Simulation summary

At the PBEsol level, MoW₂O₉ [Cmmm] (+2% (010) biaxial strain) shows a theoretical smallest direct gap of 0.854 eV. Experiment gives unstrained ZnS (zincblende, F-43m) a band gap of 3.54 eV (300 K, direct). According to PBE0@PBE, zinc-blende ZnS (-1% (001) biaxial strain) has a theoretical smallest direct gap of 4.297 eV. At the LDA level, MgGe₂HfO₅ [P3m1] shows a theoretical smallest direct gap of 0.955 eV. At the HSE06@PBE level, calcite-type aluminium orthoborate shows a theoretical smallest direct gap of 8.015 eV. At the HSE06@PBE level, ordered Mg₀.₅Zn₀.₅GeO₃ [R3] shows a theoretical smallest direct gap of 4.995 eV. At the GW (G0W0 from LDA) level, Ga₂CS [P3m1] (+3% (0001) biaxial strain) shows a theoretical smallest direct gap of 1.438 eV. Experimentally, unstrained SrTiO3 (cubic perovskite, Pm-3m) has a smallest direct gap of 3.75 eV. According to PBEsol, cubic strontium titanium trioxide (-2% (111) biaxial strain) has a theoretical smallest direct gap of 2.074 eV. At the PBE0 level, ordered InSe₀.₁₂₅S₀.₁₂₅Te₀.₇₅ [Cmm2] (under uniaxial strain of +3% in the [001] direction) shows a theoretical smallest direct gap of 1.221 eV. At the HSE06+D4 level, Ga₃In₄As₇ [R3m] (-3% (0001) biaxial strain) shows a theoretical smallest direct gap of 0.531 eV. According to HSE06@PBE, ordered Ge₀.₂₅Si₀.₇₅O₂ [Cmmm] (+1.6% (001) biaxial strain) has a theoretical smallest direct gap of 5.723 eV. At the HSE06+D4 level, Cu₃PS₂Se₂ [C2] (under +4.5% shear between [100] and [010]) shows a theoretical smallest direct gap of 1.478 eV. In experiments on GaP (zincblende, F-43m), the smallest direct gap is 2.78 eV (300 K). According to r2SCAN, gallium monophosphide [Fmm2] has a theoretical smallest direct gap of 1.387 eV.